DFT results

SrPdSb [P63/mmc], (11-20) surface, 6.7 Å film | HISS | work function 3.70 eV
HfZrS2Te2, Sc incorporated on the Hf sublattice in a sheet, 1/6 substitution | DFT (PBEsol) | work function 5.17 eV
AgCu2GaS4 [Pmn21], (010)-oriented surface, 12.7 Å slab | DFT-LDA | work function 5.84 eV
Sc3Ir2Cu [Cmmm], (100)-oriented surface, 9.1 Å slab | DFT (PBEsol) | work function 3.71 eV
CuZrP2 [P4/nmm], (100)-oriented surface, 8.9 Å slab | DFT-LDA | work function 4.80 eV
CaIrB [C2/m], (100)-oriented surface, 10.5 Å slab | r2SCAN+SOC | work function 4.13 eV
ScZr2Ni2 [P4/mbm], (100) surface, 14.5 Å film | MS0 | work function 3.78 eV
MgPd5Ag4 [P4/mmm], (101) surface, 12.3 Å film | HSE06 hybrid DFT (remark: doubtful) | work function 4.38 eV
Sc4FeTe [C2/c], (010)-oriented surface, 12.1 Å slab | HSE06 hybrid DFT | work function 3.11 eV
C14 Mg2Lu, (10-10)-oriented surface, 5.1 Å slab | r2SCAN meta-GGA | work function 3.54 eV
CaYRhGa [Amm2], (010)-oriented surface, 6.0 Å slab | HSE12s | work function 3.43 eV
Mn2Fe3Al4, (10-10)-oriented film, thickness t ≈ 14 Å (ordered-cell indices), Si substitution at the outermost Al sites | DFT (PBEsol) | work function 4.37 eV
InAu2Sb [P-6m2], (11-20) surface, 8.6 Å film | DFT-LDA | work function 4.74 eV
LaPdSi [P63/mmc], (11-20)-oriented surface, 8.4 Å slab | MS-PBEl | work function 3.59 eV
Mg5Zn [R32], (10-10)-oriented surface, 9.2 Å slab | HISS | work function 3.68 eV
MgMn2Rh3 [P4/mmm], (101)-oriented surface, 11.4 Å slab | HSE06 hybrid DFT | work function 3.80 eV